Task: estimate the r2SCAN+rVV10 result for C₁₃H₁₁N₃OS (space group P1̄, triclinic).
Answer: mean Bader effective charge QB of C 0.21 e, mean Bader effective charge QB of H 0.12 e, mean Bader effective charge QB of O -1.14 e, mean Bader effective charge QB of N -0.97 e and mean Bader effective charge QB of S 0.00 e

Q: What does r2SCAN+rVV10 give for K₃HBr₂ (space group P3̄m1, trigonal)?
A: The Br quadrupolar coupling constant CQ (absolute value) is 17.8 MHz and the highest NQR transition frequency for Br is 8.91 MHz.

Q: What does r2SCAN+U give for K2TaWO6 (space group Fm-3m)?
A: The EFG tensor eigenvalue Vzz for O is 3.37 ×10²¹ V/m², the asymmetry parameter of the electric field gradient at O is 0.00, the O quadrupolar coupling constant CQ (absolute value) is 2.08 MHz and the highest NQR transition frequency for O is 0.625 MHz.

Task: estimate the r²SCAN result for Sc₄C₂ON (space group I4̄m2, tetragonal).
Answer: number of electrons in occupied 3d states per Sc atom 1.6, centre of gravity of the occupied Sc 3d states with respect to the Fermi energy -2.29 eV, number of electrons in occupied 2p states per C atom 3.4, centre of gravity of the occupied C 2p states with respect to the Fermi energy -1.29 eV, number of electrons in occupied 2p states per O atom 5.0 and centre of gravity of the occupied O 2p states with respect to the Fermi energy -4.75 eV

Task: estimate the r2SCAN shifted to the HSE06 gap result for NaTeO₂Br (space group P2₁/m, monoclinic).
Answer: refractive index at 589 nm at 46° to the c axis 1.97, refractive index at 589 nm for light polarized along b 2.06 and real part of the refractive index at 589 nm with the electric field 34° off the a axis 2.25

Task: estimate the r²SCAN result for NbV₅Rh₂ (space group P4̄m2, tetragonal).
Answer: interband ε2 at 0.5 eV 103, interband ε2 at 0.75 eV 90, interband ε2 at 1 eV 57, interband ε2 at 1.25 eV 57, interband ε2 at 1.5 eV 62 and interband ε2 at 2 eV 40

Q: What does r²SCAN give for ReTc₂Se₄ (space group P1, triclinic)?
A: The average Bader volume per Re atom is 14.6 Å³, the average Bader volume per Tc atom is 13.8 Å³ and the average Bader volume per Se atom is 26.7 Å³.

Q: What does r2SCAN+U+rVV10 give for C12H24Ca2CoN6O24 (space group P-1)?
A: The saturation magnetization is 0.054 T.

Q: What does HSE give for Hf₂(CN₂)N₂ (space group P3̄m1, trigonal)?
A: The calculated E_gap is 3.5 eV.

Q: What does r2SCAN+rVV10 give for Ba₂Cu₂PuSe₅ (space group C2/m, monoclinic)?
A: The centre of gravity of the occupied Pu 5f states with respect to the top of the valence band is -1.56 eV, the number of electrons in occupied 4p states per Se atom is 4.9 and the centre of gravity of the occupied Se 4p states with respect to the top of the valence band is -2.71 eV.

Q: What does r²SCAN give for CsK₃As₂O₅ (space group Cm, monoclinic)?
A: The splitting of the top two valence bands is 0.57 eV.

Q: What does HSE give for Tl2MnCl4 (space group P21/m)?
A: The calculated direct gap Eg^dir is 4.46 eV and the calculated Eg (with SOC) is 4.04 eV.

Task: estimate the r²SCAN result for Sc5Pd2Pt5 (space group C2/m).
Answer: density of states at the Fermi level with spin-orbit coupling 0.51 per eV per atom

Q: What does r2SCAN+rVV10 give for Sr₉Sb₃N₂ (space group P3̄m1, trigonal)?
A: The unscreened Drude plasma energy is 2.14 eV, the lowest plasmon energy is 10.05 eV, the opaque-surface solar absorptance α_sol is 72 %, the visible transmittance T_vis at a film thickness of 10 nm is 74 %, the hyperbolic bandwidth is 0.00 eV and the average interband ε₂ between 800 and 2500 nm is 6.9.

Q: What does r²SCAN give for Ni5Sb2 (space group C2/m)?
A: The unscreened Drude plasma energy is 4.29 eV, the lowest unscreened intraband plasma energy over electric-field directions is 3.84 eV, the plasmonic quality factor −ε1/ε2 at 633 nm is 0.32, the opaque-surface solar absorptance α_sol is 41 %, the visible transmittance T_vis at a film thickness of 10 nm is 37 % and the average interband ε₂ between 800 and 2500 nm is 29.

Task: estimate the r2SCAN+rVV10 result for CoC₆O₂N₆H₈ (space group C2/m, monoclinic).
Answer: ⟨μ_spin(Co)⟩ including induced moments 3 μ_B

Task: estimate the r²SCAN result for La₂NiAl₁₀ (space group I4/mmm, tetragonal).
Answer: elastic modulus c11 143 GPa, elastic modulus c12 37.0 GPa, elastic modulus c13 54.2 GPa, elastic modulus c33 162 GPa, elastic modulus c44 52.9 GPa and elastic modulus c66 50.6 GPa

Task: estimate the r²SCAN result for Y₃Pd₁₃B₂ (space group P6/mmm, hexagonal).
Answer: formation energy -0.6 eV/atom

Task: estimate the r²SCAN result for Sr₂CaGa₂ (space group P4/mbm, tetragonal).
Answer: bare plasma frequency ωpl 2.63 eV, root-mean-square Fermi velocity 3.12 ×10⁵ m/s, bulk resistivity × electron mean free path 24.8 ×10⁻¹⁶ Ω m², minimum plasma energy ħω_p 2.50 eV, largest principal plasma frequency 2.87 eV and ρλ product along the best axis 20.5 ×10⁻¹⁶ Ω m²

Q: What does r²SCAN give for RbCuHfSe₂S (space group Cmcm, orthorhombic)?
A: The number of electrons in occupied 4p states per Rb atom is 6.0, the centre of gravity of the occupied Rb 4p states with respect to the top of the valence band is -11.47 eV, the number of electrons in occupied 3d states per Cu atom is 9.7, the centre of gravity of the occupied Cu 3d states with respect to the top of the valence band is -2.38 eV, the number of electrons in occupied 5d states per Hf atom is 2.7 and the number of electrons in occupied 4p states per Se atom is 4.8.

Task: estimate the r²SCAN result for Lu(TeO₃)F (space group P2₁/m, monoclinic).
Answer: EFG tensor eigenvalue Vzz for Lu 7.69 ×10²¹ V/m², asymmetry parameter of the electric field gradient at Lu 0.72, Lu quadrupolar coupling constant CQ (absolute value) 649 MHz, highest NQR transition frequency for Lu 131 MHz, EFG tensor eigenvalue Vzz for Te -43.9 ×10²¹ V/m² and asymmetry parameter of the electric field gradient at Te 0.25

Q: What does r²SCAN give for NaTlO₂ (space group R3̄m, rhombohedral)?
A: The EFG tensor eigenvalue Vzz for O is -2.51 ×10²¹ V/m², the asymmetry parameter of the electric field gradient at O is 0.00, the O quadrupolar coupling constant CQ (absolute value) is 1.55 MHz and the highest NQR transition frequency for O is 0.466 MHz.

Task: estimate the r²SCAN result for PrNi₂Sb₂ (space group P4/nmm, tetragonal).
Answer: number of electrons in occupied 5d states per Pr atom 2.4, centre of gravity of the occupied Pr 5d states with respect to the Fermi energy -2.66 eV, number of electrons in occupied 3d states per Ni atom 9.0, centre of gravity of the occupied Ni 3d states with respect to the Fermi energy -1.94 eV, number of electrons in occupied 5s states per Sb atom 1.6 and centre of gravity of the occupied Sb 5s states with respect to the Fermi energy -10.15 eV

Q: What does r2SCAN+rVV10 give for NiGaTe (space group R-3m)?
A: The EFG tensor eigenvalue Vzz for Ga is -0.23 ×10²¹ V/m², the asymmetry parameter of the electric field gradient at Ga is 0.00, the Ga quadrupolar coupling constant CQ (absolute value) is 0.960 MHz, the highest NQR transition frequency for Ga is 0.480 MHz, the EFG tensor eigenvalue Vzz for Te is 6.52 ×10²¹ V/m² and the asymmetry parameter of the electric field gradient at Te is 0.00.

Q: What does r²SCAN give for LaAu₉In₂ (space group R3̄m, rhombohedral)?
A: The unscreened Drude plasma energy is 4.11 eV, the lowest unscreened intraband plasma energy over electric-field directions is 4.01 eV, the plasmonic quality factor −ε1/ε2 at 633 nm is 0.63, the opaque-surface solar absorptance α_sol is 32 %, the visible transmittance T_vis at a film thickness of 10 nm is 30 % and the hyperbolic bandwidth is 0.00 eV.

Task: estimate the r²SCAN result for SrPtGeSi2 (space group I4mm).
Answer: mean atomic volume 19 A^3/atom

Task: estimate the r2SCAN+rVV10 result for Tl₆SeSF₂ (space group P1, triclinic).
Answer: number of electrons in occupied 3p states per S atom 4.6, centre of gravity of the occupied S 3p states with respect to the top of the valence band -2.09 eV, number of electrons in occupied 2p states per F atom 5.6 and centre of gravity of the occupied F 2p states with respect to the top of the valence band -4.29 eV

Task: estimate the HSE result for C₁₃H₉BrF₃N (space group P2₁/m, monoclinic).
Answer: calculated E_gap 3.7 eV

Q: What does r²SCAN give for Cr₄Se₃S₃ (space group R3, rhombohedral)?
A: The mean atomic volume is 19 A^3/atom.

Q: What does r²SCAN give for Pb₄Zr₃TiO₁₂ (space group P1, triclinic)?
A: The splitting of the top two valence bands is 0.43 eV.

Task: estimate the r²SCAN result for HfNbB₂ (space group Amm2, orthorhombic) (remark: metallic, and in good metals electrons carry most of the heat).
Answer: electronic heat conductivity λe at room temperature by the Wiedemann–Franz–Lorenz law 52 W/(m K), ratio of bulk to shear moduli (K/G) 1.24, longitudinal sound velocity 6.93 km/s, transverse speed of sound 4.32 km/s, average elastic wave velocity vm 4.76 km/s, Debye temperature 617 K and lower limit of lattice thermal conductivity 1.6 W/(m K)

Q: What does r2SCAN+U give for CaWBO₅ (space group C2/c, monoclinic)?
A: The electron DOS effective mass is 2.5 m₀, the effective density of states for electrons at room temperature is 1e+20 cm^-3, the splitting between the lowest CB and the next like-spin CB is 0.00 eV, the mh* is 3.2 m₀, the hole DOS mass mdh is 7.7 m₀ and the effective density of states in the valence band at room temperature is 5.4e+20 cm^-3.